With r2SCAN+rVV10, we obtain for a bilayer of α-In2Se3-type In2S3 (fourfold side up) on α-In2Se3-type In2S3 (fourfold side down) with its upper layer shifted 1/6 of the cell's long diagonal from AbBcA AcBbA stacking (at +4% biaxial strain, sites lettered from the bottom, anions in capitals, AbBcA BaCcB is at 1/3) (remark: not checked against measurements) an energy relative to AbBcA BaCcB stacking of 75.23 meV per unit cell, an interlayer spacing between the facing atomic planes of 3.295 Å and an electrostatic potential step (vacuum above minus below) of -1.2 mV.
Calculations on a bilayer of α-In2Se3-type Ga2Te3 (fourfold side up) on α-In2Se3-type Ga2Te3 (fourfold side down) in AbBcA AcBbA stacking (atomic planes listed from the bottom, A/B/C for anions and a/b/c for cations) with optB86b-vdW (remark: not checked against measurements; rough, as the gap is nearly or fully closed; a layer's own planes slip at some shifts, so it may keep its form only by symmetry; sensitive to the choice of valence shells) yield an energy relative to AbBcA BaCcB stacking of 130.56 meV per unit cell and an interlayer spacing between the facing atomic planes of 4.063 Å.